Within WC, the Fe-Ga-V compound Fe2GaV [#225] is found to have a density of states within about 0.2 eV of the Fermi level of 0.143 states/eV per atom.

PtRh2 [Cmcm] was studied in hybrid DFT (HSE06), where its density of states within about 0.2 eV of the Fermi level equals 1.587 states/eV per atom.

Ba2N2H [#15] ((001)-plane biaxial strain: -2%) was studied in DFT-PBEsol, where its density of states within about 0.2 eV of the Fermi level equals 0.370 states/eV per atom, its energy relative to the unstrained cell equals 2.840 meV/atom and its mean in-plane stress, positive in tension equals -1.284 GPa.

InCu3 [P-6m2] was studied in HISS+SOC (remark: doubtful), where its density of states within about 0.2 eV of the Fermi level equals 0.202 states/eV per atom.

Within vdW-DF2, the Co-Ni compound CoNi5 [#65] (with the lattice vectors of CoCu5) is found to have a density of states within about 0.2 eV of the Fermi level of 1.750 states/eV per atom, a spin polarisation near the Fermi level of -80.32 % and a largest spin moment on one atom of 1.815 μB.

HfNi2Si2 [I4/mmm] (at 15 GPa) was studied in DFT (r2SCAN), where its density of states within about 0.2 eV of the Fermi level equals 0.492 states/eV per atom.

the La-Cu-Ni compound La6Cu3Ni [#38] was studied in r2SCAN+SOC, where its density of states within about 0.2 eV of the Fermi level equals 0.958 states/eV per atom.

Within hybrid DFT (HSE06), Zr4AgSnC2 (zirconium silver tin carbide) [#187] is found to have a density of states within about 0.2 eV of the Fermi level of 0.490 states/eV per atom.

W4GaC2As [#187] was studied in SOGGA, where its density of states within about 0.2 eV of the Fermi level equals 0.529 states/eV per atom.

the Rh-Pt compound RhPt [#129] was studied in SOGGA, where its density of states within about 0.2 eV of the Fermi level equals 1.606 states/eV per atom, its mean Fermi velocity equals 3.546 10⁵ m/s, its Drude plasma energy (mean over directions) equals 7.689 eV, its Drude plasma energy (in the basal plane) equals 8.025 eV, its Drude plasma energy (along c) equals 6.970 eV and its resistivity times mean free path, ρλ (mean over directions) equals 4.255 10⁻¹⁶ Ω m².

SiGe4C [P3m1] (at 6 GPa) was studied in DFT-PBEsol, where its density of states within about 0.2 eV of the Fermi level equals 0.129 states/eV per atom.

Within WC, V4AgAlC2 (vanadium silver aluminum carbide) [#187] is found to have a density of states within about 0.2 eV of the Fermi level of 0.549 states/eV per atom.

NbWSiC3 [P3m1] was studied in hybrid DFT (HSE06), where its density of states within about 0.2 eV of the Fermi level equals 0.287 states/eV per atom.

the La-Pd-Au compound LaPd4Au [#65] was studied in DFT-PBEsol, where its density of states within about 0.2 eV of the Fermi level equals 0.554 states/eV per atom, its shear modulus (Hill average) equals 54.25 GPa, its Young's modulus (Hill average) equals 144.9 GPa, its Drude plasma energy (mean over directions) equals 4.284 eV, its resistivity times mean free path, ρλ (mean over directions) equals 13.87 10⁻¹⁶ Ω m² and its Poisson's ratio (Hill average) equals 0.336.

Within LAK, rock-salt ZrC is found to have a density of states within about 0.2 eV of the Fermi level of 0.124 states/eV per atom.

ordered Ba0.2Sr0.8 [#166] was studied in OFR2, where its density of states within about 0.2 eV of the Fermi level equals 1.412 states/eV per atom.